Computed values

- 4H-SiC (P63mc), Ca on Si's site, 4H polytype, charge -1, spin 1/2, on the quasi-cubic site of Si, about Cs symmetry, nucleus: C with 3 Si at 1.80 to 1.81 Å and 1 Ca at 2.23 Å, 3.76 Å from the atom with the most spin, mean of 2 alike: r2SCAN on HSE06 geometries (remark: in a test radical the isotropic part was over 25% off the all-electron value) isotropic ¹³C hyperfine coupling a 5.44 MHz, axial ¹³C hyperfine coupling b (A∥ = a + 2b) 4.90 MHz
- diamond (carbon), complex formed by a C vacancy and substitutional Be, charge -2, spin 1, about C3v symmetry, nucleus: C with 3 C at 1.51 to 1.53 Å and 1 Be at 1.73 Å, 2.96 Å from the atom with the most spin, mean of 3 alike: PBEsol on HSE06 geometries isotropic ¹³C hyperfine coupling a 18.1 MHz, axial ¹³C hyperfine coupling b (A∥ = a + 2b) 4.12 MHz, net spin on the atom (in its Voronoi cell) 0.068 electrons